r²SCAN gives La3Au3PbSn2 (P63mc) a net magnetic moment μ of 0.00 Bohr magnetons per atom.

r²SCAN predicts that rhombohedral Ni₃MgLi₄O₈ (R3̄m) (remark: the magnetic order is undecided) has a net magnetic moment μ of 0.12 Bohr magnetons per atom.

GGA-PBE gives orthorhombic BaO (barium oxide) (Cmcm) a net magnetic moment μ of 0.00 Bohr magnetons per atom.

r²SCAN predicts that orthorhombic CoCuSr₂O₄ (Pmmm) has a net magnetic moment μ of 0.00 Bohr magnetons per atom.